DFT results

compound & method & remark & result \\
\hline
*PH3 → *PH2 + *H on the Al/Rh-terminated RhAl(110) facet & harmonic transition-state theory on rev-vdW-DF2 & this method missed its lab check on barriers; the saddle is mainly another motion than the bond's breaking & log10 of the forward rate constant in s⁻¹ (200 °C) 10.6; log10 of the forward rate constant in s⁻¹ (300 °C) 10.8; log10 of the forward rate constant in s⁻¹ (400 °C) 11.0; log10 of the backward rate constant in s⁻¹ (300 °C, per site at unit coverages) 5.7; log10 of the reaction probability per collision from the gas (300 °C) 0.0 \\
the reaction NBN* → BN* + N* on Rh(211) & harmonic transition-state theory on RPBE//rev-vdW-DF2 & the barrier may be too low, as DFT didn't follow the whole path & log10 of the forward rate constant in s⁻¹ (200 °C) 7.0; log10 of the forward rate constant in s⁻¹ (300 °C) 8.1; log10 of the forward rate constant in s⁻¹ (400 °C) 8.8; log10 of the backward rate constant in s⁻¹ (300 °C, per site at unit coverages) 2.7 \\